First-principles data

formula & space group & case & method & remark & result \\
\hline
gas-phase reaction Si(CH3)3(OCH3) + cyclo[NHSiH2NHSiH2] → Si(CH3)3(NHSiH2NHSiH2OCH3) & - & second reactant: a molecular model of a silazane ring of two Si; surface modeled: silicon nitride & r2SCAN-D4//ωB97X-D3(BJ) & not checked against measurements; a structure keeps a stray imaginary mode & enthalpy of activation at 298 K (singlet pathway, from separated reactants) 44.5 kJ mol⁻¹ \\
amorphous In-Zn oxide (In:Zn = 1:3) & - & O atom (bonded to 1 In and 3 Zn; 4.00 Å from the defect) at an O vacancy (charge 0; the missing O was bonded to 2 In and 1 Zn; nearest metals Zn at 1.6 Å, In at 1.9 Å, In at 2.3 Å, Zn at 2.7 Å and Zn at 3.1 Å) & HSE06 on r2SCAN geometries & such values missed their lab check; a learned potential made the glass; it may ionize in a larger cell & ¹⁷O quadrupolar coupling constant C_Q 3.20 MHz \\
α-quartz silicon dioxide & P3$_{2}$21, trigonal & interstitial iron atom, total spin moment of 3 μB in the -1 charge state and 2 μB in the -2 charge state, with a metastable structure in the -2 charge state & HISS & such values missed their lab check & energy released on relaxing charge state -1 from the equilibrium geometry of charge state -2 to its own 1.52 eV \\
nickel monoaluminide & Pm$\bar{3}$m, cubic & aluminum monovacancy & GGA-PBEsol & the same calculation in r2SCAN missed its lab check on diffusion in compounds; its lowest form is Ni vacancy plus Ni on Al's site & defect formation energy (effective), E$_{f}$^eff, for the on-stoichiometry crystal at 300 °C 1.26 eV \\